Computed values

Ge4SSe2Te (No. 8) / r²SCAN+rVV10 / hole mass (harmonic mean over directions) 0.883 m_e / energy relative to the Pm order with 44% unlike pairs 0.705 meV/atom